DFT results

crystal & symmetry & system & functional & remark & result \\
\hline
diamond cubic silicon & Fd$\bar{3}$m, #227 & chromium interstitial next to a substitutional carbon atom, M$_{tot}$ = 5 μ_B at q = +1, M$_{tot}$ = 4 μ_B at q = 0, metastable state at q = +1 & DFT-r2SCAN & the pair isn't bound at some charges; such energies were too low in their lab check & vertical emission energy if radiative (electron capture at charge +1) 0.08 eV; vertical photoionization energy (hole release from charge +1) 0.69 eV \\
monoclinic hafnium oxide & - & oxygen vacancy defect next to substitutional tungsten on the hafnium site, oxygen site having 3 hafnium neighbours, mean distance 2.08 Å, excess of spin-up over spin-down worth 1 μB at charge +3 and 2 μB at charge +2 & DFT-r2SCAN & the spin is unsure; the pair isn't bound at some charges; such energies were too low in their lab check & vertical emission energy if radiative (electron capture at charge +3) 1.41 eV; vertical photoionization energy (electron release from charge +2) 3.34 eV \\
monoclinic zirconia & P2$_{1}$/c, #14 & substitutional technetium on the zirconium site, net magnetization 2 μB (q = +1), 3 μB (q = 0) & DD-r2SCAN & the host also self-traps holes; such values missed their lab check & vertical emission energy if radiative (hole capture at charge 0) 0.82 eV; vertical photoionization energy (hole release from charge +1) 3.75 eV \\
3C-silicon carbide & F$\bar{4}$3m, #216 & substitutional silver on the silicon site, net magnetization 2 μB (q = -1), 1 μB (q = -2) & DD-r2SCAN & the spin is unsure; such values missed their lab check & vertical emission energy if radiative (electron capture at charge -1) 0.09 eV; vertical photoionization energy (electron release from charge -2) 0.63 eV; vertical emission energy if radiative (hole capture at charge -2) 1.97 eV; vertical photoionization energy (hole release from charge -1) 2.51 eV \\